Simulation summary

With r²SCAN+rVV10, we obtain for the (301) surface of Cs3ZnBr5 in I4/mcm a surface energy of 0.24 J/m2.

With DFT (r2SCAN), we obtain for a (11$\bar{1}$) slab of AgO (argentic oxide) in P2$_{1}$/c, No. 14 a surface energy of 0.87 J/m2.